| compound | space group | system | theory | VBM depth below vacuum [eV] |
|---|---|---|---|---|
| Ga3 In1 S4 | Cmce | (001)-oriented surface | r2SCAN+rVV10 | 6.2 |